Calculated properties

Q: What does hybrid DFT (HSE06) give for orthorhombic TlAlSBr2 (P212121)?
A: The computed minimum direct band gap is 4.21 eV.

Task: estimate the DFT (PBE) result for cubic RuP3 (Im-3).
Answer: density 4.92 g/cm^3, energy relative to the most stable decomposition products 145 meV atom⁻¹, cohesive energy of the solid 4.70 eV/atom and Fermi-level density of states 0.74 per eV per atom